DFT results

| Formula | Space group | Case | Functional | Substitution energy E$_{sub}$ [eV] |
|---|---|---|---|---|
| HfSiW | Pnma | substitutional Bi on the Si site, 1 in 8 | HSE06 | 3.8 |